First-principles data

| formula | case | method | remark | result |
|---|---|---|---|---|
| CaTiO3 in the perovskite structure with 4 Na and 4 Ta substituting for Ca and Ti, respectively, per 8 f.u. | one quasi-random cell, stress-free, space group P1, pseudocubic axes a ≤ b ≤ c | LDA | not checked against measurements; the perovskite cell's tilts and polarity may come from its cation order | average bond angle at the anions bridging octahedra 153.7 °; maximum absolute deviation of the lattice angles α, β, γ from 90° 1.2 ° |
| Ruddlesden-Popper Ba5Zr4O13 | stress-free, space group Ccce, the ideal Ruddlesden-Popper cell's axes a ≤ b | r²SCAN+rVV10 | not checked against measurements; its symmetry isn't settled | average bond angle at the anions bridging octahedra 179.2 ° |
| perovskite CaTiO3 with 1 Cd for Ca in 8 formula units | stress-free, space group Pm, pseudocubic axes a ≤ b ≤ c | PBEsol | not checked against measurements; the perovskite cell's tilts and polarity may come from its cation order | average bond angle at the anions bridging octahedra 152.9 °; maximum absolute deviation of the lattice angles α, β, γ from 90° 1.1 ° |
| SrTiO3 in the perovskite structure with 4 Ca and 4 Zr substituting for Sr and Ti, respectively, per 8 f.u. | one quasi-random cell, stress-free, space group P1, pseudocubic axes a ≤ b ≤ c | PBEsol | not checked against measurements; the perovskite cell's tilts and polarity may come from its cation order | average bond angle at the anions bridging octahedra 154.4 °; maximum absolute deviation of the lattice angles α, β, γ from 90° 0.7 ° |